Calculated properties

Calculations on an ordered monolayer of the alkyne C10H18 (R-C≡CH → RCC* + ½ H2, R = octyl) on bare Cu(100) surface (3.94 molecules per nm², 1 per cell) with BEEF-vdW on rev-vdW-DF2 geometries (remark: not checked against measurements) yield an energy change per molecule on reaction of the gas with the uncoated surface (negative if energy is released) of -0.99 eV and a work function of the bare surface of 4.77 eV. With B2GP-PLYP-D3(BJ)//ωB97X-D3(BJ), we obtain for the S⁻ + CH⁺ ion-pair channel of gas-phase HCS under electron impact (remark: not checked against measurements) a thermochemical onset at 0 K of 14.76 eV. Calculations on an O atom (bonded to 2 In and 2 Zn at 2.00 to 2.16 Å) in a-InZnO (In:Zn = 1:3) (defect-free, quenched sample 3) with r2SCAN meta-GGA (remark: such values missed their lab check; a learned potential made the glass) yield a ¹⁷O C_Q of 2.49 MHz and an asymmetry ηQ of the quadrupole coupling tensor of 0.59. Calculations on a Ga atom (bonded to 4 O; to 5 O without the defect; 3.48 Å from the defect) at an O vacancy (charge +2; the missing O was bonded to 1 In, 1 Ga and 1 Zn; nearest metals Ga at 2.1 Å, Zn at 2.1 Å, In at 2.5 Å, Ga at 3.0 Å and Zn at 3.4 Å) in InGaZnO4 (amorphous) with r2SCAN meta-GGA (remark: not checked against measurements; a learned potential made the glass; without the cell's charged background, about 0.2 eV higher per unit of positive charge; with the core hole its sign may differ) yield an initial-state Ga 1s core-level shift (CLS) from the mean Ga binding energy in the defect-free film of 0.48 eV and an initial-state Ga 1s core-level binding energy shift relative to the same atom in the defect-free structure of 0.08 eV. Calculations on wz-Zn0.67Mg0.33O with Ce and compensating vacancies on 4.17% and 4.17% of the cation lattice sites, respectively (stress-free, one quasi-random Zn28Mg16Ce2O48 cell) with r2SCAN meta-GGA (remark: not checked against measurements) yield a longitudinal wave velocity along the c axis at constant electric displacement of 5.86 km/s. With HSE06-D3//r2SCAN+rVV10, we obtain for Cl2 adsorbate on a hydroxylated monoclinic ZrO2(-111) surface with a bridging OH coverage of 4.5 per nm² (coverage 0.75 per nm², reacted: split into Cl (on Zr) and OHCl (with OH from the surface, on Zr), 1 Cl-Cl bond opened) (remark: not checked against measurements; other products may be lower) a reaction energy for chemisorption from the gas, with reaction at the surface (negative = exothermic) of -1.02 eV. Calculations on the reaction HF(g) → HF(surface, split or whole) on surface-fluorinated rutile-type SnO2(110) with initial F densities of 4.7 nm⁻² (terminal) and 4.7 nm⁻² (bridging), after HF adsorption to 1.6 nm⁻² (1.29 nm² cell) with rev-vdW-DF2//r2SCAN+rVV10 (remark: not checked against measurements; sensitive to the slab's thickness) yield an average reaction energy from zero to this coverage of -0.34 eV and a mean energy change of the reaction on going from 0.8 nm⁻² to this coverage of -0.35 eV. Calculations on a rutile cell of 16 TiO2 formula units with 2 Ti replaced with Al and 1 O atom removed (lowest arrangement found, (110) film strained 50% of the way to the lattice of RuO2, space group Cm) with DFT (PBEsol) (remark: not checked against measurements; the rutile cell can't hold a distortion that may lower it; for one orientation of the dopants) yield a lowest Γ-point optical phonon frequency (47-atom cell, no LO-TO splitting) of 80 cm-1 and a highest Γ-point optical phonon frequency (47-atom cell, without LO-TO splitting) of 876 cm-1. Calculations on the reaction Nb(N(CH3)2)2* → Nb(CH3NCH2)(N(CH3)2)* + H* on Si-terminated NbSi2(10-12) with rev-vdW-DF2 yield a TS C···H distance (bond cleavage) of 1.49 Å, a ν_imag of the transition state (magnitude, slab frozen) of 1000 cm-1, a net adsorbate charge at the transition state from Bader analysis of -0.19 e and a ΔE_ZPE‡ for the forward reaction of -0.21 eV. With r2SCAN+rVV10, we obtain for the etch step (*Si)Ge(OH)3 + H2O(g) → *SiH + Ge(OH)4(g) (H2O breaking the last Ge-Si back bond; once the site has reacted with 2 H2O) on (100)-oriented Si0.5Ge0.5 with a 2×1 surface whose dimer atoms each carry one H (at the Ge that starts bonded to O at 1.78, O at 1.79, O at 1.80 and Si at 2.39 Å, whose 2.39 Å bond breaks, 1.22 nm² cell) (remark: this method missed its lab check on barriers; a higher saddle may lie on the way; one random arrangement of the alloy; the saddle covers only part of the step) an activation barrier relative to the adsorbed reactants of 1.98 eV and a transition state energy ETS referenced to the free reactants of 1.49 eV. Calculations on the gas-phase dissociative ionization e⁻ + MoO2(acac)2 → MoO2(acac)⁺ + acac + 2 e⁻ (acac: acetylacetonato) with B2GP-PLYP-D3(BJ)//ωB97X-D3(BJ) (remark: not checked against measurements) yield a thermochemical onset at 0 K of 10.46 eV. With r2SCAN meta-GGA, we obtain for C_i near the SiO2/4H-SiC(11-20) interface (2.2 Å into the amorphous SiO2 from interface 1, bonded to 1 O + 1 Si at charge +2, bonded to 1 O + 2 Si at charge -2) (remark: one site in one model; shallow levels aren't counted; includes a wider rearrangement of the stack) a most stable defect charge state at the valence-band edge of 4H-SiC of 1 e and an equilibrium defect charge with EF aligned to the bottom of the conduction band of 4H-SiC of 0.00 e. Calculations on a pair of neutral Ge and Hg atoms in vacuum (lowest electronic state found, the interaction energy over the bare nuclei's repulsion) with scalar-relativistic r2SCAN (remark: not checked against measurements) yield a screening function of the repulsive pair potential at 0.8 Å of 0.0118, a screening function of the repulsive pair potential at 0.9 Å of 0.00829, a screening function of the repulsive pair potential at 1 Å of 0.00580, a screening function of the repulsive pair potential at 1.1 Å of 0.00400, a screening function of the repulsive pair potential at 1.2 Å of 0.00275 and a screening function of the repulsive pair potential at 1.3 Å of 0.00189. Calculations on the etch step (*Si)SiCl3 + Cl(g) → *Si• + SiCl4(g) (Cl• breaking the last Si-Si back bond; once the site has reacted with 2 Cl2; Ge in place of one of the site's Si neighbours) on Si(100)-(2×1):Cl with one Cl on each dimer atom (1.18 nm² cell) with transition-state theory on rev-vdW-DF2//r2SCAN+rVV10 (remark: r2SCAN+rVV10 missed its lab check on barriers; a lower path may exist; includes the strain of a crowded layer; semilocal DFT tends to lower or remove radicals' barriers) yield a log10 of the rate coefficient in s⁻¹ for crossing the activation barrier from the adsorbed state, 25 °C of 6.5, a log10 of the rate coefficient in s⁻¹ for crossing the activation barrier from the adsorbed state, 250 °C of 9.1 and a log10 of the rate coefficient in s⁻¹ for crossing the activation barrier from the adsorbed state, 600 °C of 10.4. With ωB97X-D3(BJ), we obtain for gaseous H2NO (name: aminoxyl radical) a distance between the nitrogen and oxygen atoms of 1.270 Å, a nitrogen–hydrogen distance (centre to ligand) of 1.014 Å, a H–N–H angle of 119 ° and a H-N-O bond angle of 119 °. With DFT-LDA, we obtain for brookite TiO2 with 1 Al for Ti and 1 V for Ti in 8 formula units (lowest arrangement found, stress-free) (remark: the same calculation in r2SCAN+rVV10 missed its lab check; these methods wrongly put other TiO2 phases below rutile; the brookite cell's phonons weren't tested) a relative energy (rutile = 0) of -22.5 meV per formula unit. Calculations on a free-standing 1.11 nm thick (110) film of Pt (space group Fm-3m) (8 atomic layers, 300 K, current along [1-10]) with r2SCAN on rescaled PBEsol geometries (remark: not checked against measurements) yield a ballistic conductance normalised to width of 25.9 G₀/nm, a specific ballistic conductance Gb/A of 1.80 ×10¹⁵ S/m², a ballistic G/A as a fraction of the bulk value of 0.883 and an electrical conductivity normalized to the bulk value for the same constant relaxation time of 0.725. Calculations on a single F-for-O substitution in an amorphous oxide with cation composition In:Ga:Zn = 2:1:1 (at an O site originally bonded to In at 2.02 Å, In at 2.06 Å, In at 2.12 Å) with HSE06 (relaxed in HSE06) (remark: a learned potential made the glass; not checked against measurements; one site in one model) yield a reaction energy for filling the oxygen vacancy with ½F2 (charge state 0 → +1, Fermi level at the CBM, negative if favorable) of -3.93 eV and a reaction energy for filling the oxygen vacancy with ½F2 (charge state +2 → +1, Fermi level at the CBM, negative if favorable) of -4.51 eV. With HSE06-D3(BJ), we obtain for the band of the symmetric N-H stretch of weakly hydrogen-bonded NH2 bonded to Si (2 modes per cell) at the reacting site before the step N-H* + SiMe3Cl → N-SiMe2Cl* + CH4 on β-Si3N4(0001) with 6.0 NH2 and 6.0 NH per nm² (1.5 nm² cell) (remark: not checked against measurements) an integrated IR absorption intensity per cell, polarised along the surface normal of 0.2 km/mol. Calculations on the reaction TiBr4* + AlH3* → AlH3Br* + TiBr3* on Al-terminated γ-TiAl(110) with r2SCAN+rVV10//rev-vdW-DF2 (remark: the same calculation in rev-vdW-DF2 missed its lab check; a lower path, on which other bonds change too, may exist; the slab's lower magnetic state isn't used) yield an Ea relative to separately adsorbed reactants of 1.14 eV. With optB88-vdW//rev-vdW-DF2, we obtain for the reaction MoOCl4(g) + CO(g) → Mo(s) + CO2(g) + 2 Cl2(g) (remark: this method missed its lab check, putting depositions too far uphill) a ZPE-uncorrected reaction energy (electronic energies only) of 3.74 eV, a reaction Gibbs energy at 200 °C with all gaseous species at partial pressures of 1 bar of 3.27 eV, a reaction Gibbs energy at 300 °C with all gaseous species at partial pressures of 1 bar of 3.17 eV and a reaction Gibbs energy at 400 °C with all gaseous species at partial pressures of 1 bar of 3.07 eV. Calculations on the ligand transfer O* + SOCl2 → O-SOCl* + Cl*, which hands Cl to a top Cu atom (originally bonded to 1 O) on unpassivated Cu2O(111) surface (1.24 nm² cell) with HSE06-D3(BJ)//r2SCAN+rVV10 (remark: not checked against measurements) yield an E_ads of the reactant prior to reaction (more negative = stronger binding) of -1.04 eV and a reaction energy with the separated reactants as the zero of energy of -2.74 eV. Calculations on a Zn atom (bonded to 6 O at 2.00 to 2.46 Å) in amorphous 2:3:1 indium-gallium-zinc oxide (defect-free, quenched sample 1) with r2SCAN with semicore states (remark: such values missed their lab check; a learned potential made the glass) yield a ⁶⁷Zn quadrupole coupling constant (C_Q) of 22.2 MHz. Calculations on a Zr self-interstitial (Zr_i) in zirconium monosilicide (space group #63) with RPBE (remark: not checked against measurements; its lowest form is Zr on Si's site plus Si interstitial) yield an effective energy of formation of the defect at 300 °C, stoichiometric crystal of 7.63 eV and an association energy (Zr on Si's site and Si interstitial, > 0 is attractive) of 1.60 eV. Calculations on an O atom (bonded to C; O-C 1.14 Å; one of 6 alike) of gaseous dicobalt octacarbonyl (Co2(CO)8) (isolated molecule) with HSE06 ΔSCF on r2SCAN+rVV10 geometries yield an O 1s CEBE (vs. vacuum, calibrated to one measured line) of 540.16 eV and an O 1s BE shift from O with 2 bonded H neighbors in H2O vapor of 0.26 eV. Calculations on gaseous Ru(acac)2⁺ (quartet, cation of: bis(acetylacetonato)ruthenium) with B2GP-PLYP-D3(BJ)//ωB97X-D3(BJ) yield a ΔE_elec (doublet − quartet) of 0.52 eV. With transition-state theory on HSE06-D3(BJ)//r2SCAN+rVV10, we obtain for the reaction O-H* + Mo(PhEt)2 → O-Mo(PhEt)(PhEt·H)* (Mo(PhEt)2 = bis(ethylbenzene)molybdenum) at a full inhibitor layer of acetylacetone (enol) (bound by Hacac + OH* → C5H7O2* + H2O; 3.6 per nm²), less one molecule per cell, on OH-terminated amorphous Al2O3 (7.2 OH nm⁻²) (1.11 nm² cell, gas at 10 Pa) (remark: not checked against measurements; a lower path may exist; an unconfirmed saddle; crowded by its periodic images; one patch of a glass that a learned potential made; the product can fall back, so it assumes a further step that takes 1 s; the slab has a lower form; with estimated vibrations) a log10 of the net rate per site in s⁻¹ at 150 °C, ignoring competing reactions of -35.9, a log10 of the net rate per site in s⁻¹ at 250 °C, ignoring competing reactions of -32.1 and a log10 of the net rate per site in s⁻¹ at 350 °C, ignoring competing reactions of -29.6. With r2SCAN+rVV10, we obtain for the reaction Cl* + H* → HCl(g) (recombinative desorption) at neighbouring atoms of two dimers in one row (Si-Cl and Si-H) on otherwise clean Si(001)-2×1 with one As atom as the first atom's dimer partner (2.36 nm² cell) (remark: the saddle may be that of another motion) a R(Cl-H) in the transition-state geometry, new bond of 1.29 Å, a transition-state interatomic distance of the Si–H bond broken in the reaction of 4.17 Å, a transition-state interatomic distance of the Si–Cl bond broken in the reaction of 2.77 Å and a lower bound on the imaginary vibrational wavenumber of the transition state of 101 cm-1. With DFT (PBEsol), we obtain for L12 Rh3Nb (remark: not checked against measurements) a ρ₀λ product (constant mean free path approximation) of 9.19 ×10⁻¹⁶ Ω m². With harmonic transition-state theory on r2SCAN+rVV10//rev-vdW-DF2, we obtain for the reaction AlH(CH3)2* + RhF6* → AlH(CH3)2F* + RhF5* on the Al/Rh-terminated RhAl(110) surface (remark: the same calculation in rev-vdW-DF2 missed its lab check on barriers; a bond is so stretched that an adsorbate may be little more than its pieces; only an estimate, as no saddle converged) a common logarithm of the rate constant of the forward reaction in s⁻¹ per site, at 200 °C and unit coverages of 12.8, a common logarithm of the rate constant of the forward reaction in s⁻¹ per site, at 300 °C and unit coverages of 12.6 and a common logarithm of the rate constant of the forward reaction in s⁻¹ per site, at 400 °C and unit coverages of 12.4. With r2SCAN meta-GGA, we obtain for an O atom (bonded to 2 In and 1 Ga; 3.82 Å from the defect) at an O vacancy holding one H (charge -1; as H on metal; the missing O was bonded to 1 In and 2 Ga; nearest metals Ga at 1.9 Å, In at 2.5 Å, Ga at 2.7 Å, In at 3.0 Å and In at 3.6 Å) in amorphous 1:2:1 indium-gallium-zinc oxide (remark: not checked against measurements; a learned potential made the glass; metals trap two of the electrons, and in HSE06 such forms are almost never as stable as charge +1; includes a lasting rearrangement of the glass; without the cell's charged background, about 0.2 eV higher per unit of positive charge; with the core hole its sign may differ) an initial-state O 1s core-level shift (CLS) from the mean O binding energy in the defect-free film of -0.35 eV and an initial-state O 1s core-level binding energy shift relative to the same atom in the defect-free structure of 0.03 eV. With PBEsol on HSE06 geometries, we obtain for a Ti-on-Si substitution (Ti_Si) in sinoite (disilicon dinitride oxide) (charge -2, spin 1, about C1 symmetry, nucleus: Ti with 1 O at 1.91 Å and 3 N at 2.05 to 2.08 Å, part of the defect and with the most spin) (remark: not checked against measurements; this charge is never the stable one; the ground state is unsure) a ⁴⁷Ti quadrupolar coupling constant of -15.9 MHz.